First-principles data

formula; space group; case; functional; remark; result
ZrPt2SSe5; #8; -; rVV10; -; theoretical bandgap 0.31 eV
HfSc3Ti4P4; I4mm; -; MACE-MPA-0 (machine-learned potential); -; cell volume per atom 16.3 Å³/atom
HgGaAlS3Se; P1; -; MS2; -; hole eff. mass (directional harmonic avg.) 0.473 m0
cristobalite-type GeO2; #92; -; HSE; doubtful: two programs disagree under PBEsol; mean nearest-neighbour distance 1.739 Å
Ca2Sc2O5; P4/mmm; -; rigid-ion Morse (force field); without LO-TO splitting; ω_max(Γ) 885 1/cm
Co2Si; #225; under biaxial strain of -2% in the (001) plane; DFT-LDA; -; net magnetic moment μ 0.10 μB/atom
YScV2O8; I-4; +1.5% biaxial strain in the (001) plane; r²SCAN; without LO-TO splitting; ω_max(Γ) 830 1/cm
GaBAs2; #115; 6 GPa; r²SCAN; -; relative volume variation -5.290 %
Al5As2Sb3; R-3m; -3% biaxial strain in the (11-20) plane; GGA-PBEsol; doubtful; energy difference ΔE with respect to the unstrained lattice 13.63 meV per atom
GeZr2S3Se3; P3m1; +1.5% biaxial strain in the (10-10) plane; rVV10; -; cell volume per atom 24.2 Å³/atom
PtAl7; #12; -; EAM (force field); without LO-TO splitting; ω_max(Γ) 329 1/cm
Sr3VAsO8; #160; -; GGA-PBEsol; doubtful: the cell and its end members may not have kept one structure; alloy formation enthalpy from the R-3m parent compounds Sr3V2O8 and Sr3As2O8 -0.409 meV per atom
Ir2SnPb3; Pn-3m; +3% shear strain between [001] and [110]; PET-OMAD-S+D3(BJ) (machine-learned potential); -; "energy difference ΔE with respect to the unstrained lattice 1.193 meV per atom; τ 0.574 GPa"
Mg4Mn4Si3Ge; #107; uniaxial strain ∥ [110]: +1.5%, transverse dimensions constant; r²SCAN; "not the ground state; doubtful: the cells may be in different spin or electronic states, so their differences needn't come from the stated change"; "mean density of states in a window of roughly ±0.4 eV centred on EF 0.541 states/eV per atom; spin polarisation in the vicinity of the Fermi level -4.59 %; maximum spin magnetic moment on a single atom 2.964 Bohr magnetons; energy difference ΔE with respect to the unstrained lattice 0.018 meV per atom; uniaxial normal stress (compression negative) 0.234 GPa"
RhAlBr6; #5; -; HSE06+D3; -; cell volume per atom 27.4 Å³/atom
Be2SnSiP4; #82; under biaxial strain of +2% in the (001) plane; optB86b-vdW; -; cell volume per atom 18.7 Å³/atom